DFT results

| compound | space group | case | functional | theoretical bandgap [eV] | lab value |
|---|---|---|---|---|---|
| ordered Sc0.5Al0.5N | P4/mmm, no. 123 | - | LDA | 0.50 | - |
| Ca3MgSi2 | Pn-3m | - | PBE | 0.00 | - |
| AlAs3GaIn(11-20) slab | P3m1, no. 156 | 8.2 Å film | r2SCAN | 1.45 | - |
| Ni(111) slab | - | 4.0 Å film | PBE | 0.00 | bulk Ni (Fm-3m): band gap = 0 eV (a metal, no gap) |
| Mg3SSeTe(11-20) slab | P3m1, no. 156 | 6.4 Å film | PBE0@PBE | 3.81 | - |
| Br8CdLi3Na3 | C2/m, no. 12 | - | HSE03 | 4.39 | - |
| N2SiZn(11-20) slab | P3m1, no. 156 | 7.7 Å film | HSE06@PBE | 2.42 | - |
| S7SeSn3Ti | Cm, no. 8 | sheet, 1 layer | HSE06 | 1.33 | - |